| compound | symmetry | functional | strongest infrared line [cm-1] | strongest infrared line's intensity [km/mol] | total infrared intensity [km/mol] | highest polar longitudinal frequency [cm-1] |
|---|---|---|---|---|---|---|
| orthorhombic Ba5As4 | Cmce, No. 64 | r²SCAN+rVV10 and r²SCAN | 111 | 491 | 2153 | 167 |